Calculated properties

1. TaSi4Ge5 (Cm): PBEsol formation energy from the elements 0.31 eV/atom
2. lithium niobium selenide LiNbSe3 (C2/m, no. 12): PET-MAD-S 1.6 (machine-learned potential) formation energy from the elements -0.95 eV/atom
3. Zn2PF (P-6m2, no. 187): r²SCAN formation energy from the elements -1.02 eV/atom
4. Hf-Ag-Zn-Al compound Hf4AgZnAl6 (C2/m, no. 12): rev-vdW-DF2 formation energy from the elements -0.44 eV/atom
5. lutetium gallium oxide LuGaO3 (Cm, no. 8): SevenNet-0 (machine-learned potential) formation energy from the elements -2.64 eV/atom
6. cadmium bismuth telluride CdBi4Te7 (P-3m1, no. 164): LDA (remark: doubtful: it includes the strain energy of another functional's geometry) formation energy from the elements -0.20 eV/atom
7. V2SiN2S2 (P-6m2, no. 187): r²SCAN+rVV10 formation energy from the elements -1.06 eV/atom
8. SbAl2PAs2 (Imm2, no. 44): PBE formation energy from the elements -0.15 eV/atom